DFT results

With RPBE, we obtain for diffusion of the Ti vacancy along the (113) twin boundary in C54 TiSi2 (in the a<b<c setting) (remark: not checked against measurements; may depend on the cell's width) an in-plane migration barrier perpendicular to [1-10] of 2.54 eV, a lowest activation energy for migration along the boundary minus that in the bulk of -1.03 eV and a migration barrier in the easiest direction minus the bulk's, plus the segregation energy of -2.48 eV.
Calculations on interstitial antimony (Sbᵢ) diffusion in iridium silicide (IrSi) (Pnma, No. 62) (cell setting with b < a < c) with optB86b-vdW on r2SCAN geometries (remark: not checked against measurements) yield an energy barrier for migration parallel to [010] of 2.61 eV, a barrier to long-range 3D migration of 2.81 eV and a formation energy of the highest transition state for Sb migration, referenced to bulk Sb of 5.46 eV.
Calculations on diffusion of the interstitial H along the coincidence interface of tetragonal MoSi2(110) with Ru(0001) (7:19 lattice match, 4.2° rotation, strains of 1.6% and 1.3% in Ru) with r2SCAN (remark: this method missed its lab check; an idealized interface) yield a migration activation energy Ea,m parallel to [-111] of 0.47 eV, an in-plane migration barrier perpendicular to [-111] of 0.47 eV, a lowest activation energy for migration along the boundary minus that in the bulk of 0.11 eV and a migration barrier in the easiest direction minus the bulk's, plus the segregation energy of -0.89 eV.
Calculations on vacancy-mediated lanthanum diffusion in niobium silicide (NbSi₂) (P6₂22, No. 180) (occupying the Si lattice site, associated with a missing Si atom) with optB86b-vdW on r2SCAN geometries (remark: not checked against measurements; activation energies built on it missed their lab check) yield an energy barrier for migration parallel to [001] of 2.42 eV, an upper bound on the barrier to 3D long-range migration, Em of 2.92 eV and a peak energy of the highest impurity–vacancy exchange step, measured from the most strongly bound impurity–vacancy pair of 2.42 eV.